Computed values

HSE06 run on ordered AuTe0.5S0.5 (#8) finished: calculated band gap = 0.00 eV